When CdLi2O2 (P-3m1) is calculated with DFT (r2SCAN), the me* (DOS) is 0.42 m_0, the Nc at room temperature is 6.8e+18 cm^-3, the gap to the next-higher conduction band is 4.44 eV, the effective mass of a hole (m*h) is 1.4 m_0, the density-of-states mass md* for holes is 3.8 m_0 and the effective density of states at the valence band edge at room temperature is 1.9e+20 cm^-3. When BaGe3Rh6Si (P-6m2) is calculated with DFT (r2SCAN), the reflectivity at 450 nm is 49 %, the reflectivity at 550 nm is 54 %, the reflectivity at 633 nm is 57 % and the reflectivity at 650 nm is 57 %. When Co4NbSc3 (I4/mmm) is calculated with DFT (r2SCAN), the imaginary part of the interband dielectric function at 3 eV is 19 and the imaginary part of the interband dielectric function at 5 eV is 9.7. We ran r2SCAN+rVV10 shifted to the HSE06 gap on C4H4CaO6 (C2/c) and found that its lowest photon energy with direct absorption coefficient α_dir ≥ 1 μm⁻¹ is 6.42 eV, its theoretical onset–gap separation (E_onset − E_gap) is 0.11 eV, its lowest photon energy with direct absorption coefficient α_dir ≥ 10 μm⁻¹ is 6.88 eV, its optical absorption coefficient for vertical transitions at a wavelength of 589 nm is 0.00 per μm and its maximum theoretical PV efficiency for a 0.5-micrometer-thick absorber (direct absorption only) is 0.0 %.